| Formula | Symmetry | System | Method | Remark | Formation energy [eV] |
|---|---|---|---|---|---|
| MoVS4 | No. 187 | neutral vacant S site (Va_S) (next to 3 V), 24 atoms per supercell, pure elements as reference | PBE+D3(BJ) | - | 2.03 |
| SnGe3Si8 | No. 156 | neutral Li in an interstitial position (Li_i), 36 atoms per supercell, pure elements as reference | DFT-r2SCAN | doubtful: it includes the strain energy of another functional's geometry | 0.38 |
| NaLiNb2O6 | No. 146 | neutral Nb on the Na site (NbNa), 40 atoms per supercell, pure elements as reference | DFT-PBEsol | - | 1.88 |
| Ge3Si3N8 | No. 166 | neutral Li in an interstitial position (Li_i), 28 atoms per supercell, pure elements as reference | PBE+D3(BJ) | doubtful: it includes the strain energy of another functional's geometry | 2.37 |
| Ge7Si3 | No. 160 | neutral Ge on the Si site (GeSi) (site 2 of 3), 30-atom supercell, Si-rich conditions | DFT-PBE | - | -0.10 |
| WMoSe4 | Pmmn | neutral W vacancy, 24-atom cell, from the pure elements | vdW-DF2 | doubtful: it includes the strain energy of another functional's geometry | 3.11 |
| NbWS4 | No. 187 | neutral H in an interstitial position (H_i), 24 atoms per supercell, pure elements as reference | PET-MAD-S 1.6 (machine-learned potential) | doubtful: it includes the strain energy of another functional's geometry | -0.11 |
| Ge5Si7 | No. 156 | neutral Ge on the Si site (GeSi) (site 1 of 7), 36-atom supercell, Ge-rich conditions | PET-OMat-S (machine-learned potential) | - | 0.04 |
| CdHgZn2S4 | No. 8 | neutral vacant S site (VS) (next to 3 Cd and 1 Zn), +1% biaxial (10-10) strain, 32-atom supercell, elemental reference states | DFT-r2SCAN | - | 2.76 |
| PtPdAu2 | No. 10 | neutral Pt on the Au site (PtAu) (next to 6 Au, 4 Pd and 2 Pt), 32 atoms per supercell, pure elements as reference | DFT-PBE | - | 0.33 |
| 2H-copper gallium oxide | - | neutral vacant Cu site (VCu), 32 atoms per supercell, pure elements as reference | DFT-PBEsol | - | 1.12 |
| InGaAlP3 | P3m1 | neutral P-on-Al antisite, 24-atom cell, from the pure elements | DFT-PBEsol | doubtful | 2.65 |
| MgZnTe2 | No. 156 | neutral Te on the Zn site (TeZn), 36 atoms per supercell, pure elements as reference | PW91 | doubtful: it includes the strain energy of another functional's geometry | 2.64 |
| ullmannite-type NiSbSe | - | neutral Ni on the Se site (NiSe), 24 atoms per supercell, pure elements as reference | PET-OMat-S (machine-learned potential) | - | 1.72 |
| BiSbSeTe2 | - | neutral Sb on the Bi site (SbBi) in a sheet, 35 atoms per supercell, pure elements as reference | DFT-PBE | - | 0.27 |
| Cd2Zn2S3Se | No. 25 | neutral vacant Cd site (VCd) (next to 2 S and 2 Se), 32 atoms per supercell, pure elements as reference | DFT-PBE | - | 3.32 |